amorphous InGaZnO4, O atom (bonded to 2 Ga and 2 Zn; 2.77 Å from the defect) at interstitial H (charge +1; as a hydroxyl; nearest metals Ga at 2.5 Å, Zn at 2.6 Å, Zn at 2.7 Å, In at 2.7 Å and Zn at 3.1 Å) by HSE06 on r2SCAN geometries (remark: such values missed their lab check; a learned potential made the glass) => ¹⁷O quadrupolar coupling constant C_Q -2.22 MHz